First-principles data

Li2MgSnSe4 in P2/m was studied in r²SCAN, where its mean distance from the Sn site to its 6 nearest neighbours equals 2.716 Å.